Calculated properties

Formula & Space group & Method & Result \\
\hline
iron nickel germanide FeNi14Ge & #38 & r²SCAN & formation energy from the elements -0.03 eV per atom \\
tantalum carbide Ta3C & #59 & r²SCAN & electronic density of states at the Fermi level N(E_F) 0.36 per eV per atom \\
NaCmSiO4 & #62 & r²SCAN & total moment μ_tot 0.00 μB per formula unit \\
GaCrSbO6 & P42nm & r2SCAN+U shifted to the HSE06 gap & index of refraction at 589 nm for light polarized perpendicular to the c-axis 2.44; refractive index n_c at 589 nm 2.50 \\
rubidium potassium magnesium hydride Rb2KMg2H7 & #139 & HSE06 & calculated minimum direct band gap 4.63 eV; calculated band gap including spin-orbit coupling 4.41 eV \\
La3Zr7Ir4 intermetallic & #12 & r²SCAN & ρλ along the worst axis 29.3 ×10⁻¹⁶ Ω m² \\
calcium gallium arsenide CaGa2As2 & #10 & HSE06 & calculated energy gap 1.05 eV \\
cesium molybdenum chloride Cs3Mo2Cl9 & #194 & r2SCAN+U+rVV10 & largest sphere-integrated spin magnetisation 2.05 μB; total energy of the lowest non-AM ordering minus that of the lowest AM ordering -1.8 meV per magnetic atom \\